r2SCAN+rVV10 run on orthorhombic GeSe2 [Fdd2], hole self-trapping finished: self-trapping energy E_ST = 0.03 eV, level energy relative to the VBM (E − E_VBM) = 0.41 eV, distortion energy E_dist = 0.38 eV
DFT (r2SCAN) run on pyrochlore Gd2O7Ru2 finished: E above hull = 0.0 meV per atom, atomisation energy per atom = 6.08 eV atom⁻¹, volumetric mass density = 7.79 g/cm³